Simulation summary

[r2SCAN ΔSCF on r2SCAN+rVV10 geometries] hydroxylated anatase TiO2(001), with 4.7 terminal OH per nm², surface Ti atom (bonded to 5 O, and to O of the adsorbate; 1.3 Å below the adsorbate-free surface's top heavy atom) beside the adsorbed product of the step O-TiI3* + H2O → O-TiI2(OH)* + HI (earlier: TiI4 binds at O-H and loses I as HI), coverage 0.78 per nm² (remark: its lab check passed, but had no case like this; the real surface's full reconstruction is left out; its calibration, in a metal, may not carry over; the product may have lower forms; less sure, as electrons probably drifted into a level that the hole pulls down; less sure for a transition metal in a compound): binding energy Eb of the titanium 2p3/2 level with respect to the vacuum level of the surface without adsorbates (calibrated to one measured line) = 463.30 eV